First-principles data

With r2SCAN+SOC, we obtain for CuMg2Si2 [P4/mbm, #127] a density of states within about 0.2 eV of the Fermi level of 0.365 states/eV per atom. Calculations on 1T-PdSe2 (at a pressure of 20 GPa) with HSE12s yield a density of states within about 0.2 eV of the Fermi level of 0.289 states/eV per atom and a mean Fermi velocity of 6.724 10⁵ m/s. With GGA-PBEsol, we obtain for IrVSb [F-43m, #216] (at a pressure of 2.5 GPa) a density of states within about 0.2 eV of the Fermi level of 0.743 states/eV per atom, a mean Fermi velocity of 2.122 10⁵ m/s, a spin polarisation near the Fermi level of 97.44 % and a largest spin moment on one atom of 1.058 μB. Calculations on SnNb5 [Cmmm, #65] with r2SCAN+D3(BJ) yield a density of states within about 0.2 eV of the Fermi level of 0.794 states/eV per atom. With DFT-LDA, we obtain for CoTi2 [I4/mmm, #139] (at a pressure of 4 GPa) a density of states within about 0.2 eV of the Fermi level of 0.987 states/eV per atom, a mean Fermi velocity of 2.542 10⁵ m/s and a largest spin moment on one atom of 0.000 μB. With r²SCAN, we obtain for BiInO2 [P6_3/mmc, #194] (-1.2% (11-20) biaxial strain) a density of states within about 0.2 eV of the Fermi level of 0.130 states/eV per atom, an energy relative to the unstrained cell of 2.964 meV/atom and a mean in-plane stress, positive in tension of -2.315 GPa. With GGA-PBEsol, we obtain for Lu3C2 [P-3m1, #164] (using the Y3C2 cell parameters) a density of states within about 0.2 eV of the Fermi level of 0.405 states/eV per atom, a Drude plasma energy (mean over directions) of 1.917 eV, a Drude plasma energy (in the basal plane) of 2.328 eV, a Drude plasma energy (along c) of 0.440 eV, a resistivity times mean free path, ρλ (mean over directions) of 38.28 10⁻¹⁶ Ω m² and a resistivity times mean free path, ρλ (in the basal plane) of 26.29 10⁻¹⁶ Ω m². With optB86b-vdW, we obtain for AlCaSi [Cmcm, #63] a density of states within about 0.2 eV of the Fermi level of 0.458 states/eV per atom. Calculations on BaRhGeSi2 [I4mm] with HSE yield a density of states within about 0.2 eV of the Fermi level of 0.332 states/eV per atom, a shear modulus (Hill average) of 38.76 GPa, a Young's modulus (Hill average) of 102.2 GPa, an elastic constant C11 of 128.5 GPa, an elastic constant C12 of 93.51 GPa and an elastic constant C13 of 65.32 GPa. With SG4, we obtain for InCuAgSc [F-43m, #216] (+1% (001) biaxial strain) a density of states within about 0.2 eV of the Fermi level of 0.380 states/eV per atom, a mean Fermi velocity of 5.908 10⁵ m/s, an energy relative to the unstrained cell of 0.955 meV/atom and a mean in-plane stress, positive in tension of 0.873 GPa. With WC, we obtain for AuPdSc2 [Fm-3m, #225] a density of states within about 0.2 eV of the Fermi level of 0.782 states/eV per atom and a mean Fermi velocity of 5.166 10⁵ m/s. Calculations on TiNb2SiC4 [P3m1, #156] (strained +3% in shear between [1-100] and [0001]) with LDA+SOC yield a density of states within about 0.2 eV of the Fermi level of 0.481 states/eV per atom.